Computed values

| crystal | space group | system | theory | result |
|---|---|---|---|---|
| ordered BeHg0.125Cd0.875Si2As4 | I-4 | (102) slab | DFT (r2SCAN) | E_surf 0.75 J m⁻² |
| CdZn2Se3 | Cc | - | DFT (r2SCAN) | r2SCAN high-frequency relative permittivity 6.47 |
| NaV6Se8 | R-3 | - | r2SCAN+rVV10 | formation enthalpy -0.95 eV/atom |
| CaSbF5 | Cc | (20-1) slab | DFT (r2SCAN) | E_surf 0.29 J m⁻² |